Simulation summary

Crystal  Case  Method  Remark  Result
melt-quenched amorphous Hf–Si–N–O (18.2 at.% Hf, 18.2 at.% Si, 18.2 at.% N and 45.5 at.% O)  O_N defect, averaged over sites, EF = E_VBM, relative to O2 and N2 molecules  DFT-r2SCAN  the same calculation in HSE06 failed its lab check in oxides; a learned potential made the glass  formation energy (charge +1) -4.41 eV; formation energy (charge 0) -1.53 eV; formation energy (charge -1) 1.49 eV
amorphous Si3N4  interstitial Fe, mean over sites, Fermi level at the valence band's top, against bcc Fe  DFT-r2SCAN  the same calculation in HSE06 failed its lab check in oxides; a learned potential made the glass  formation energy (charge +3) 0.76 eV; formation energy (charge +2) -0.10 eV; formation energy (charge +1) 0.84 eV; formation energy (charge 0) 2.74 eV
amorphous Si4O5N2  interstitial F, mean over sites, Fermi level at the valence band's top, against F2 molecules  DFT-HSE06  this method failed its lab check in oxides; a learned potential made the glass; HSE06 spreads holes too much in silica  formation energy (charge -1) -0.04 eV
melt-quenched amorphous Si–O (33.3 at.% Si and 66.7 at.% O)  Zr_Si defect, mean of the sampled sites, EF = Ev, relative to elemental Si and ω-Zr  DFT-r2SCAN  the same calculation in HSE06 failed its lab check; a learned potential made the glass; only 2 of 6 sites gave a value  formation energy (charge +1) -0.72 eV
melt-quenched amorphous La–O (40 at.% La and 60 at.% O)  As_La defect, mean over sites, Fermi level at the valence band's top, against black As and double hcp La  DFT-r2SCAN  the same calculation in HSE06 failed its lab check; a learned potential made the glass  formation energy (charge +2) 1.92 eV; formation energy (charge +1) 4.39 eV; formation energy (charge 0) 4.84 eV; formation energy (charge -1) 7.86 eV
amorphous InGaZnO4  As on Ga's site, mean over sites, Fermi level at the valence band's top, against black As and α-Ga  DFT-r2SCAN  the same calculation in HSE06 failed its lab check; a learned potential made the glass  formation energy (charge +2) -0.44 eV; formation energy (charge +1) 1.54 eV; formation energy (charge 0) 2.38 eV
amorphous Si2N2O  W on Si's site, mean over sites, Fermi level at the valence band's top, against bcc W and Si  DFT-r2SCAN  the same calculation in HSE06 failed its lab check in oxides; a learned potential made the glass  formation energy (charge +2) 2.94 eV; formation energy (charge +1) 2.91 eV; formation energy (charge 0) 4.19 eV; formation energy (charge -1) 6.62 eV
melt-quenched amorphous Al–Mg–O (28.6 at.% Al, 14.3 at.% Mg and 57.1 at.% O)  F_O defect, averaged over sites, EF = E_VBM, relative to F2 and O2 molecules  DFT-r2SCAN  the same calculation in HSE06 failed its lab check; a learned potential made the glass  formation energy (charge +1) -2.27 eV; formation energy (charge 0) 1.96 eV; formation energy (charge -1) 5.50 eV